First-principles data

Compound, Symmetry, System, Functional, Remark, Result
Heusler Co2FeGe, "Fm-3m, cubic", [111] axis strained uniaxially by +0.8%, LAK, -, theoretical bandgap energy 0.00 eV
O4ScW, "Cmmm, orthorhombic", -, MACE-MPA-0 (machine-learned potential), doubtful: it relaxed to a cell whose proportions differ from the given one's by over 8%, minimum optical phonon frequency ω_min at the Γ point (imaginary modes negative) 126.9 1/cm
CuInS4Si, "I-4, tetragonal", -, optB88-vdW, -, C33 64.71 GPa; C44 28.29 GPa; Poisson's ratio (Hill) 0.303; polycrystalline longitudinal sound velocity 4.446 km s⁻¹; v_t (polycrystal) 2.364 km s⁻¹; elastic-constant Debye temperature T_D 280.2 K
Al3As2N, "I-4m2, tetragonal", at p = 12 GPa, PET-OMat-S+D3(BJ) (machine-learned potential), -, cell volume per atom 15.9 Å³ per atom
ordered AgAl0.5Ga0.5STe, "P1, triclinic", -, HSE06, -, average electron effective mass 0.16 m_0
AlRu3Ta4, "P4/mmm, tetragonal", -, r2SCAN, -, ΔH_f -0.29 eV per atom
ZnHgTe2, P3m1, -3% biaxial strain in the (11-20) plane, Stillinger-Weber (force field), -, minimum optical phonon frequency ω_min at the Γ point (imaginary modes negative) 29.70 1/cm
Sc4Sb3As, Pm-3m, -, LDA, -, ΔH_f -1.10 eV per atom